Relaxed structures from a DFT study of Be on B's site next to a vacancy of N in BN (F-43m)

They can include metastable forms and reference structures, such as a clean host or a free molecule. Learned potentials proposed many of the starting structures, and made any amorphous part.

A periodic cell (B127BeN127, charge +1, net moment 1 μB), relaxed in DD-r2SCAN (22.4% exact exchange):
255
Lattice="-7.1836 7.1836 7.1836 7.1836 -7.1836 7.1836 7.1836 7.1836 -7.1836" pbc="T T T"
B 7.201 5.394 -5.375
B 5.393 7.202 -5.375
N 4.486 4.488 -4.487
N 8.079 4.48 -4.48
N 6.286 6.288 -4.488
N 4.479 8.08 -4.48
B 3.587 3.588 -3.584
B 7.183 3.592 -3.586
B 5.391 5.392 -3.587
B 3.591 7.185 -3.586
N 4.49 2.695 -2.693
N 8.079 2.693 -2.692
N 2.694 4.491 -2.693
N 6.285 4.491 -2.693
N 4.49 6.286 -2.693
N 2.692 8.08 -2.692
B 3.594 1.798 -1.795
B 7.181 1.796 -1.795
B 10.756 1.817 -1.809
B 1.797 3.595 -1.795
B 5.388 3.594 -1.794
B 8.976 3.595 -1.797
B 3.593 5.389 -1.794
B 7.184 5.39 -1.796
B 1.795 7.182 -1.795
B 5.389 7.185 -1.796
B 3.594 8.977 -1.797
B 1.815 10.757 -1.809
N 4.49 0.9 -0.896
N 8.081 0.897 -0.898
N 2.703 2.704 -0.898
N 6.286 2.695 -0.897
N 9.877 2.693 -0.899
N 0.899 4.491 -0.896
N 4.492 4.493 -0.897
N 8.081 4.49 -0.898
N 2.693 6.287 -0.897
N 6.286 6.287 -0.897
N 4.489 8.082 -0.898
N 2.692 9.878 -0.899
B 3.592 0.003 0.004
B 7.181 0 0
B 1.801 1.802 -0.011
B 5.387 1.797 0.001
B 8.979 1.793 -0.002
B 0.002 3.593 0.004
B 3.595 3.596 0
B 7.184 3.591 -0.002
B 1.796 5.388 0.001
B 5.388 5.389 -0.002
B -0.001 7.182 0
B 3.59 7.185 -0.002
B 1.792 8.98 -0.002
Be 0.078 0.079 0.08
N 4.49 -0.897 0.9
N 8.081 -0.899 0.898
N 2.693 0.898 0.898
N 6.286 0.898 0.899
N 9.883 0.893 0.893
N 13.412 0.935 0.935
N 0.897 2.694 0.898
N 4.491 2.697 0.901
N 8.084 2.691 0.896
N -0.898 4.491 0.9
N 2.695 4.492 0.901
N 6.286 4.49 0.898
N 0.897 6.287 0.899
N 4.489 6.288 0.898
N 8.08 6.285 0.899
N 2.69 8.085 0.896
N 6.284 8.081 0.899
N 0.892 9.884 0.893
N 0.933 13.413 0.935
B 3.594 -1.795 1.799
B 7.181 -1.796 1.797
B 10.756 -1.809 1.817
B 1.801 -0.011 1.802
B 5.387 0.001 1.798
B 8.979 -0.003 1.794
B -0.012 1.802 1.802
B 3.59 1.796 1.797
B 7.186 1.791 1.792
B 10.777 1.796 1.797
B -1.796 3.595 1.799
B 1.795 3.591 1.797
B 5.388 3.592 1.794
B 8.985 3.587 1.788
B 0 5.388 1.798
B 3.591 5.389 1.794
B 7.184 5.386 1.788
B -1.797 7.182 1.797
B 1.79 7.187 1.792
B 5.385 7.185 1.788
B -0.004 8.98 1.794
B 3.585 8.986 1.788
B -1.811 10.757 1.817
B 1.795 10.778 1.797
N 4.49 -2.694 2.695
N 8.079 -2.693 2.693
N 2.703 -0.899 2.704
N 6.286 -0.898 2.695
N 9.877 -0.9 2.694
N 0.897 0.898 2.695
N 4.491 0.9 2.697
N 8.084 0.895 2.691
N -0.9 2.704 2.704
N 2.696 2.697 2.697
N 6.288 2.694 2.694
N 9.878 2.692 2.692
N -2.695 4.491 2.695
N 0.899 4.492 2.697
N 4.494 4.495 2.701
N 8.084 4.486 2.691
N -0.899 6.287 2.695
N 2.693 6.289 2.694
N 6.284 6.285 2.693
N -2.694 8.08 2.693
N 0.894 8.085 2.691
N 4.485 8.085 2.691
N -0.901 9.878 2.694
N 2.691 9.879 2.692
B 3.587 -3.584 3.589
B 7.183 -3.587 3.593
B 1.797 -1.795 3.596
B 5.388 -1.795 3.594
B 8.976 -1.798 3.595
B 0.002 0.003 3.594
B 3.595 0 3.596
B 7.184 -0.003 3.591
B -1.796 1.798 3.596
B 1.795 1.796 3.592
B 5.388 1.793 3.593
B 8.985 1.788 3.587
B -3.586 3.588 3.589
B -0.002 3.596 3.596
B 3.592 3.593 3.594
B 7.199 3.57 3.571
B -1.796 5.389 3.594
B 1.792 5.39 3.593
B 5.393 5.394 3.582
B -3.588 7.185 3.593
B -0.004 7.185 3.591
B 3.569 7.2 3.571
B 7.177 7.178 3.585
B -1.799 8.977 3.595
B 1.787 8.986 3.587
N 4.486 -4.488 4.488
N 8.079 -4.481 4.481
N 2.694 -2.694 4.492
N 6.285 -2.693 4.491
N 0.899 -0.897 4.492
N 4.492 -0.897 4.494
N 8.081 -0.898 4.49
N -0.898 0.9 4.492
N 2.695 0.9 4.493
N 6.286 0.898 4.49
N -2.695 2.695 4.492
N 0.899 2.697 4.493
N 4.494 2.7 4.496
N 8.084 2.69 4.486
N -4.489 4.488 4.488
N -0.899 4.493 4.494
N 2.699 4.495 4.496
N 6.288 4.5 4.5
N -2.694 6.286 4.491
N 0.897 6.288 4.49
N 4.499 6.29 4.5
N 8.071 6.284 4.498
N -4.482 8.08 4.481
N -0.899 8.082 4.49
N 2.689 8.085 4.487
N 6.283 8.072 4.498
B 7.312 5.262 5.263
B 5.261 7.313 5.263
B 7.201 -5.375 5.395
B 5.391 -3.588 5.392
B 3.593 -1.795 5.39
B 7.184 -1.796 5.39
B 1.796 0.001 5.389
B 5.388 -0.003 5.39
B -0.001 1.797 5.389
B 3.591 1.793 5.39
B 7.184 1.788 5.386
B -1.796 3.594 5.39
B 1.792 3.593 5.39
B 5.393 3.581 5.394
B -3.589 5.392 5.392
B -0.004 5.389 5.39
B 3.58 5.394 5.394
B -5.376 7.202 5.395
B -1.797 7.185 5.39
B 1.786 7.185 5.386
N 6.286 -4.488 6.288
N 4.49 -2.693 6.287
N 2.693 -0.898 6.287
N 6.286 -0.898 6.287
N 0.897 0.898 6.288
N 4.489 0.898 6.288
N 8.08 0.898 6.285
N -0.899 2.695 6.287
N 2.693 2.694 6.289
N 6.284 2.693 6.286
N -2.694 4.491 6.287
N 0.897 4.49 6.288
N 4.499 4.5 6.29
N 8.071 4.498 6.284
N -4.49 6.288 6.288
N -0.899 6.287 6.287
N 2.692 6.285 6.286
N 4.497 8.072 6.284
B 5.393 -5.375 7.203
B 3.591 -3.587 7.185
B 1.795 -1.796 7.182
B 5.389 -1.796 7.186
B -0.001 0 7.182
B 3.59 -0.003 7.186
B -1.797 1.796 7.182
B 1.79 1.791 7.188
B 5.385 1.788 7.186
B -3.588 3.592 7.185
B -0.004 3.591 7.186
B 3.569 3.57 7.201
B 7.177 3.584 7.178
B -5.376 5.394 7.203
B -1.797 5.39 7.186
B 1.786 5.386 7.186
B 3.583 7.178 7.178
B 5.261 5.262 7.314
N 4.479 -4.481 8.08
N 2.692 -2.693 8.08
N 4.489 -0.898 8.083
N 2.69 0.895 8.085
N 6.284 0.898 8.081
N -2.694 2.693 8.08
N 0.894 2.691 8.085
N 4.485 2.69 8.085
N -4.482 4.48 8.08
N -0.899 4.49 8.083
N 2.689 4.486 8.085
N 6.283 4.498 8.072
N 4.497 6.284 8.072
B 3.594 -1.798 8.978
B 1.792 -0.003 8.98
B -0.004 1.793 8.98
B 3.585 1.788 8.986
B -1.799 3.595 8.978
B 1.787 3.587 8.986
N 2.692 -0.9 9.878
N 0.892 0.893 9.884
N -0.901 2.694 9.878
N 2.691 2.692 9.879
B 1.815 -1.809 10.757
B -1.811 1.817 10.757
B 1.795 1.796 10.779
N 0.933 0.935 13.413

A periodic cell (B127BeN127), relaxed in DD-r2SCAN (22.4% exact exchange):
255
Lattice="-7.1836 7.1836 7.1836 7.1836 -7.1836 7.1836 7.1836 7.1836 -7.1836" pbc="T T T"
B 7.202 5.392 -5.386
B 5.392 7.202 -5.386
N 6.287 6.287 -4.49
B 3.592 3.593 -3.592
B 7.186 3.591 -3.589
B 5.392 5.393 -3.594
B 3.59 7.186 -3.589
N 4.492 2.696 -2.697
N 8.081 2.691 -2.691
N 2.696 4.493 -2.697
N 6.286 4.49 -2.694
N 4.49 6.287 -2.694
B 3.593 1.799 -1.798
B 7.183 1.795 -1.795
B 1.798 3.593 -1.798
B 5.389 3.594 -1.797
B 8.98 3.59 -1.796
B 3.593 5.389 -1.797
B 7.185 5.388 -1.797
B 1.795 7.183 -1.795
B 5.388 7.185 -1.797
B 3.59 8.981 -1.796
N 4.49 0.899 -0.898
N 8.081 0.897 -0.898
N 2.701 2.702 -0.901
N 6.286 2.694 -0.898
N 9.88 2.69 -0.897
N 0.899 4.49 -0.898
N 4.492 4.492 -0.899
N 8.082 4.489 -0.898
N 2.693 6.286 -0.898
N 6.286 6.287 -0.898
N 4.488 8.083 -0.898
N 2.69 9.88 -0.897
B 3.587 0.001 0.001
B 7.182 0 0
B 1.79 1.79 -0.015
B 5.386 1.796 0
B 8.981 1.794 0
B 0 3.588 0.001
B 3.592 3.593 -0.003
B 7.184 3.591 -0.001
B 1.796 5.387 0
B 5.388 5.388 -0.002
B -0.001 7.183 0
B 3.59 7.184 -0.001
B 1.793 8.981 0
N 4.49 -0.899 0.9
N 8.081 -0.898 0.897
N 2.691 0.895 0.895
N 6.285 0.898 0.899
N 9.88 0.896 0.896
N 13.417 0.93 0.93
N 0.894 2.691 0.895
N 4.489 2.694 0.898
N 8.082 2.693 0.898
N 11.662 2.703 0.899
N -0.899 4.49 0.9
N 2.694 4.49 0.898
N 6.285 4.489 0.898
N 9.874 4.492 0.899
N 0.898 6.286 0.899
N 4.489 6.286 0.898
N 8.08 6.286 0.899
N 2.692 8.083 0.898
N 6.285 8.08 0.899
N 0.895 9.881 0.896
N 4.491 9.874 0.899
N 2.703 11.662 0.899
N 0.929 13.417 0.93
B 3.593 -1.798 1.799
B 7.183 -1.796 1.796
B 1.79 -0.015 1.79
B 5.386 -0.001 1.796
B 8.981 -0.001 1.794
B -0.016 1.79 1.79
B 3.586 1.792 1.792
B 7.184 1.794 1.795
B 10.775 1.798 1.798
B -1.799 3.593 1.799
B 1.792 3.587 1.792
B 5.386 3.591 1.794
B 8.979 3.591 1.795
B -0.001 5.387 1.796
B 3.59 5.387 1.794
B 7.182 5.387 1.794
B -1.796 7.183 1.796
B 1.794 7.185 1.795
B 5.387 7.183 1.794
B -0.001 8.981 1.794
B 3.591 8.98 1.795
B 1.797 10.775 1.798
N 4.492 -2.697 2.697
N 8.081 -2.692 2.691
N 2.701 -0.901 2.702
N 6.286 -0.898 2.694
N 9.88 -0.898 2.69
N 0.894 0.895 2.692
N 4.489 0.898 2.694
N 8.082 0.898 2.693
N 11.662 0.898 2.704
N -0.902 2.702 2.702
N 2.692 2.693 2.693
N 6.285 2.695 2.695
N 9.874 2.695 2.696
N -2.698 4.493 2.697
N 0.897 4.49 2.694
N 4.49 4.491 2.696
N 8.079 4.49 2.695
N -0.899 6.286 2.694
N 2.694 6.286 2.695
N 6.284 6.284 2.694
N 0.897 8.083 2.693
N 4.489 8.08 2.695
N -0.898 9.88 2.69
N 2.695 9.874 2.696
N 0.898 11.662 2.704
B 3.592 -3.592 3.593
B 7.186 -3.59 3.591
B 1.798 -1.798 3.593
B 5.389 -1.797 3.594
B 8.98 -1.796 3.59
B 0 0.001 3.588
B 3.592 -0.003 3.593
B 7.184 -0.001 3.591
B -1.799 1.799 3.593
B 1.792 1.792 3.587
B 5.386 1.794 3.591
B 8.979 1.795 3.591
B -3.593 3.593 3.593
B -0.004 3.593 3.593
B 3.589 3.59 3.59
B 7.187 3.587 3.587
B -1.798 5.389 3.594
B 1.793 5.387 3.591
B 5.388 5.388 3.588
B 8.98 5.385 3.592
B -3.59 7.186 3.591
B -0.002 7.184 3.591
B 3.586 7.188 3.587
B 7.18 7.181 3.594
B -1.796 8.981 3.59
B 1.794 8.98 3.591
B 5.384 8.98 3.592
N 2.696 -2.697 4.493
N 6.286 -2.694 4.491
N 0.899 -0.899 4.491
N 4.492 -0.899 4.493
N 8.082 -0.898 4.489
N -0.899 0.899 4.491
N 2.694 0.898 4.49
N 6.285 0.898 4.49
N 9.874 0.898 4.492
N -2.698 2.696 4.493
N 0.897 2.694 4.49
N 4.49 2.696 4.491
N 8.079 2.695 4.49
N -0.899 4.492 4.493
N 2.695 4.491 4.491
N 6.282 4.498 4.498
N 9.873 4.492 4.492
N -2.695 6.287 4.491
N 0.897 6.286 4.49
N 4.498 6.283 4.498
N 8.065 6.287 4.502
N -0.898 8.083 4.489
N 2.694 8.08 4.49
N 6.287 8.066 4.502
N 4.491 9.874 4.492
B 7.202 -5.386 5.392
B 5.392 -3.594 5.393
B 3.593 -1.797 5.39
B 7.185 -1.797 5.389
B 1.796 -0.001 5.387
B 5.388 -0.002 5.389
B -0.001 1.796 5.387
B 3.59 1.794 5.387
B 7.182 1.794 5.388
B -1.798 3.594 5.39
B 1.793 3.591 5.387
B 5.388 3.588 5.389
B 8.98 3.591 5.385
B 7.21 5.35 5.35
B -3.595 5.393 5.393
B -0.003 5.388 5.389
B 3.587 5.388 5.389
B -5.386 7.202 5.392
B -1.798 7.185 5.389
B 1.793 7.183 5.388
B 5.349 7.21 5.35
B 3.591 8.98 5.385
N 6.287 -4.49 6.288
N 4.49 -2.694 6.287
N 2.693 -0.898 6.287
N 6.286 -0.898 6.287
N 0.898 0.898 6.286
N 4.489 0.898 6.286
N 8.08 0.898 6.286
N -0.899 2.694 6.287
N 2.694 2.695 6.286
N 6.284 2.694 6.285
N -2.695 4.49 6.287
N 0.897 4.489 6.286
N 4.498 4.498 6.283
N 8.065 4.502 6.287
N -4.491 6.287 6.288
N -0.899 6.287 6.287
N 2.693 6.284 6.285
N 4.501 8.066 6.287
B 5.391 -5.386 7.203
B 3.59 -3.59 7.187
B 1.795 -1.796 7.184
B 5.388 -1.797 7.185
B -0.001 0 7.183
B 3.59 -0.001 7.184
B -1.796 1.795 7.184
B 1.794 1.794 7.185
B 5.387 1.794 7.183
B -3.59 3.591 7.187
B -0.002 3.591 7.184
B 3.586 3.587 7.188
B 7.18 3.593 7.181
B -5.386 5.392 7.203
B -1.798 5.388 7.185
B 1.793 5.387 7.183
B 5.349 5.35 7.21
B 3.593 7.181 7.181
Be 7.176 7.177 7.177
N 4.488 -0.898 8.083
N 2.692 0.897 8.083
N 6.285 0.898 8.081
N 0.897 2.693 8.083
N 4.489 2.695 8.08
N -0.898 4.489 8.083
N 2.694 4.49 8.08
N 6.287 4.502 8.066
N 4.501 6.287 8.066
B 3.59 -1.796 8.981
B 1.793 -0.001 8.981
B -0.001 1.794 8.981
B 3.591 1.795 8.98
B -1.796 3.59 8.981
B 1.794 3.591 8.98
B 5.384 3.591 8.981
B 3.591 5.385 8.981
N 2.689 -0.898 9.881
N 0.895 0.896 9.881
N 4.491 0.898 9.874
N -0.898 2.69 9.881
N 2.695 2.695 9.875
N 4.491 4.492 9.874
B 1.797 1.798 10.776
N 2.703 0.898 11.662
N 0.898 2.703 11.662
N 0.929 0.93 13.418

A periodic cell (B127BeN127), relaxed in r2SCAN:
255
Lattice="-7.2192 7.2192 7.2192 7.2192 -7.2192 7.2192 7.2192 7.2192 -7.2192" pbc="T T T"
B 7.237 5.419 -5.412
B 5.418 7.238 -5.412
N 8.121 4.501 -4.502
N 6.317 6.319 -4.512
B 3.61 3.611 -3.61
B 7.221 3.609 -3.607
B 5.419 5.42 -3.612
B 3.608 7.222 -3.607
N 4.514 2.71 -2.71
N 8.121 2.704 -2.705
N 11.732 2.703 -2.705
N 2.709 4.515 -2.71
N 6.317 4.513 -2.707
N 9.928 4.509 -2.704
N 4.512 6.318 -2.707
N 4.508 9.929 -2.704
B 3.61 1.808 -1.806
B 7.218 1.804 -1.804
B 1.806 3.611 -1.806
B 5.415 3.612 -1.806
B 9.024 3.608 -1.804
B 3.611 5.416 -1.806
B 7.22 5.415 -1.806
B 1.803 7.219 -1.804
B 5.414 7.221 -1.806
B 3.607 9.025 -1.804
N 4.512 0.904 -0.903
N 8.121 0.901 -0.902
N 2.714 2.715 -0.905
N 6.316 2.707 -0.902
N 9.928 2.703 -0.901
N 0.903 4.513 -0.903
N 4.513 4.515 -0.903
N 8.122 4.511 -0.902
N 2.706 6.317 -0.902
N 6.317 6.318 -0.902
N 4.51 8.123 -0.902
N 2.702 9.929 -0.901
B 3.604 0.001 0.001
B 7.217 0 0
B 1.797 1.798 -0.015
B 5.412 1.805 0
B 9.024 1.803 0
B 0 3.606 0.001
B 3.609 3.611 -0.003
B 7.219 3.609 -0.001
B 1.804 5.413 0
B 5.414 5.415 -0.002
B -0.001 7.218 0
B 3.608 7.22 -0.001
B 1.801 9.026 0
B 5.413 9.023 0
N 4.512 -0.903 0.904
N 8.121 -0.903 0.902
N 2.703 0.899 0.9
N 6.316 0.903 0.903
N 9.929 0.9 0.901
N 13.482 0.934 0.934
N 0.898 2.705 0.9
N 4.511 2.708 0.903
N 8.122 2.706 0.902
N 11.719 2.717 0.903
N -0.904 4.513 0.904
N 2.706 4.512 0.903
N 6.316 4.512 0.902
N 9.922 4.514 0.903
N 0.902 6.317 0.903
N 4.511 6.317 0.902
N 8.119 6.317 0.903
N 2.705 8.123 0.902
N 6.316 8.12 0.903
N 0.899 9.93 0.901
N 4.513 9.923 0.903
N 2.716 11.72 0.903
N 0.933 13.484 0.934
B 3.61 -1.807 1.808
B 7.218 -1.805 1.805
B 1.797 -0.016 1.799
B 5.412 -0.001 1.806
B 9.024 -0.001 1.803
B -0.017 1.798 1.799
B 3.603 1.801 1.801
B 7.219 1.803 1.804
B 10.828 1.807 1.807
B -1.808 3.611 1.808
B 1.8 3.604 1.801
B 5.412 3.609 1.803
B 9.023 3.609 1.804
B -0.002 5.413 1.806
B 3.608 5.413 1.803
B 7.217 5.414 1.803
B -1.806 7.219 1.805
B 1.802 7.22 1.804
B 5.413 7.218 1.803
B -0.002 9.026 1.803
B 3.608 9.024 1.804
B 1.806 10.829 1.807
N 4.514 -2.71 2.71
N 8.121 -2.705 2.704
N 11.732 -2.705 2.704
N 2.714 -0.906 2.716
N 6.316 -0.903 2.708
N 9.928 -0.902 2.704
N 0.898 0.899 2.705
N 4.511 0.902 2.708
N 8.122 0.902 2.707
N 11.719 0.903 2.717
N -0.907 2.715 2.716
N 2.705 2.706 2.707
N 6.316 2.708 2.709
N 9.922 2.709 2.709
N -2.711 4.515 2.71
N 0.901 4.512 2.708
N 4.512 4.513 2.71
N 8.119 4.512 2.709
N -0.904 6.317 2.708
N 2.707 6.317 2.709
N 6.314 6.315 2.708
N 0.901 8.123 2.707
N 4.511 8.12 2.709
N -0.903 9.929 2.704
N 2.707 9.923 2.709
B 3.61 -3.61 3.611
B 7.221 -3.608 3.609
B 1.806 -1.807 3.611
B 5.415 -1.806 3.612
B 9.024 -1.805 3.609
B 0 0.001 3.606
B 3.609 -0.003 3.611
B 7.219 -0.002 3.609
B -1.808 1.808 3.611
B 1.8 1.801 3.605
B 5.412 1.803 3.609
B 9.023 1.803 3.609
B -3.611 3.611 3.611
B -0.004 3.611 3.611
B 3.607 3.608 3.608
B 7.223 3.604 3.605
B -1.807 5.416 3.612
B 1.802 5.413 3.609
B 5.414 5.415 3.607
B 9.024 5.411 3.609
B -3.609 7.222 3.609
B -0.003 7.22 3.609
B 3.603 7.224 3.605
B 7.215 7.216 3.612
B -1.806 9.025 3.609
B 1.802 9.024 3.609
B 5.41 9.025 3.609
N 8.121 -4.502 4.501
N 6.317 -2.708 4.513
N 0.903 -0.903 4.513
N 4.513 -0.903 4.515
N 8.122 -0.902 4.511
N -0.904 0.904 4.513
N 2.706 0.902 4.513
N 6.316 0.902 4.512
N 9.922 0.903 4.515
N 0.901 2.708 4.513
N 4.512 2.709 4.513
N 8.119 2.708 4.512
N -0.905 4.515 4.515
N 2.708 4.513 4.513
N 6.314 4.521 4.521
N 9.921 4.514 4.514
N -2.709 6.318 4.513
N 0.901 6.317 4.512
N 4.52 6.315 4.521
N 8.105 6.318 4.524
N -0.903 8.123 4.511
N 2.707 8.12 4.512
N 6.317 8.106 4.524
B 7.237 -5.413 5.419
B 5.419 -3.612 5.42
B 3.611 -1.806 5.416
B 7.22 -1.806 5.416
B 1.804 -0.001 5.414
B 5.414 -0.002 5.416
B -0.002 1.805 5.414
B 3.608 1.803 5.414
B 7.217 1.802 5.414
B -1.807 3.612 5.416
B 1.802 3.609 5.414
B 5.414 3.606 5.416
B 9.024 3.609 5.411
B -3.613 5.42 5.42
B -0.003 5.415 5.416
B 3.605 5.415 5.416
B 7.247 5.376 5.376
B -5.414 7.238 5.419
B -1.808 7.221 5.416
B 1.801 7.218 5.414
B 5.375 7.248 5.376
B 3.608 9.025 5.411
N 6.317 -4.513 6.319
N 4.512 -2.708 6.319
N 2.706 -0.903 6.318
N 6.317 -0.903 6.318
N 0.902 0.903 6.318
N 4.511 0.902 6.318
N 8.119 0.903 6.317
N -0.904 2.707 6.318
N 2.707 2.708 6.317
N 6.314 2.707 6.316
N -2.709 4.513 6.319
N 0.901 4.512 6.318
N 4.52 4.521 6.315
N 8.105 4.524 6.319
N -4.514 6.319 6.319
N -0.904 6.318 6.318
N 2.706 6.315 6.316
N 4.523 8.106 6.319
B 5.418 -5.413 7.239
B 3.608 -3.608 7.223
B 1.803 -1.805 7.219
B 5.414 -1.806 7.221
B -0.001 0 7.219
B 3.608 -0.002 7.22
B 1.802 1.803 7.221
B 5.413 1.802 7.219
B -3.609 3.609 7.223
B -0.003 3.609 7.22
B 3.603 3.604 7.224
B 7.215 3.611 7.217
B -5.414 5.419 7.239
B -1.808 5.415 7.221
B 1.801 5.414 7.219
B 5.375 5.376 7.249
B 3.61 7.216 7.217
Be 7.209 7.21 7.211
N 4.51 -0.902 8.123
N 2.705 0.902 8.123
N 6.316 0.903 8.121
N 0.901 2.706 8.123
N 4.511 2.708 8.12
N -0.903 4.511 8.123
N 2.707 4.512 8.12
N 6.317 4.524 8.107
N 4.523 6.318 8.107
B 3.607 -1.805 9.026
B 1.801 -0.001 9.026
B -0.002 1.803 9.026
B 3.608 1.803 9.025
B -1.806 3.608 9.026
B 1.802 3.609 9.025
B 5.41 3.609 9.026
B 3.608 5.411 9.026
N 2.702 -0.902 9.93
N 0.899 0.9 9.93
N 4.513 0.903 9.924
N -0.903 2.703 9.93
N 2.707 2.709 9.924
B 1.806 1.807 10.829
N 2.716 0.903 11.72
N 0.933 0.934 13.484
